We ran hybrid DFT (HSE06) on a neutral Sn vacancy (next to 3 In, 4 Ni and 2 Rh) in RhNi5In3Sn3 (space group Pmm2) (24-atom cell) and found that its density of electronic states g(E) within roughly 0.4 eV on either side of the Fermi level is 0.381 states/eV per atom.
When a neutral vacancy on the N sublattice (V_N) (next to 3 Sc and 3 Zr) in Sc₃ZrSn₂N₂ (space group P3m1) (supercell of 32 atoms) is calculated with DFT (r2SCAN), the density of electronic states g(E) within roughly 0.4 eV on either side of the Fermi level is 0.422 states/eV per atom.
We ran MS0 on a substitutional Ge impurity at the Bi site (Ge_Bi) in MgAgBi (space group P4/nmm) (1 in every 8 substituted) and found that its density of electronic states g(E) within roughly 0.4 eV on either side of the Fermi level is 0.229 states/eV per atom.
When Y3Ga2SnGe (space group Cm) is calculated with DFT (PBEsol), the density of electronic states g(E) within roughly 0.4 eV on either side of the Fermi level is 0.572 states/eV per atom, the modulus of rigidity (Hill average) is 43.89 GPa, the VRH-averaged elastic modulus E is 110.6 GPa, the maximum phonon frequency at Γ (simulation cell) is 254.7 cm⁻¹, the energy of mixing ΔE_mix (reference states: Y₃Ga₂Ge₂ and Y₃Ga₂Sn₂, both in space group C2/m) is 5.560 meV atom⁻¹ and the polycrystalline Poisson's ratio ν (Hill average) is 0.260.